DFT results

| Compound | Space group | Case | Functional | Remark | Magnetic moment per atom [Bohr magnetons per atom] |
|---|---|---|---|---|---|
| CoIr | R3̄m, #166 | (101̄1) surface, 9.1 Å thick film | PBEsol | doubtful: this method may have relaxed the cell to another structure than the given one | 0.86 |
| TiAgIn | C2/m | (001) surface, 9.6 Å film | LDA | doubtful: a label or description may not fit the structure that was computed | 0.28 |
| Fe₄Ge₂Hf | P4₂/mnm, #136 | (100) surface, 10.4 Å thick film | PBEsol | - | 0.67 |
| Bi₂U | P4/nmm, #129 | (100) surface, 4.4 Å thick film | PBEsol | not the ground state | 0.67 |
| double perovskite CoFeLa₂O₆ | R3̄, #148 | (112̄0) surface, 5.4 Å thick film | PBEsol+SOC | - | 0.64 |
| PtNiO2 | R-3m | (11-20) surface, 7.1 Å film | PBEsol | not the ground state | 0.21 |
| Zr2VTe6 | C2/m | sheet, 1 layer | r2SCAN+rVV10 | - | 0.19 |
| CuCo3Al2 | P4/mmm | - | LDA | - | 0.12 |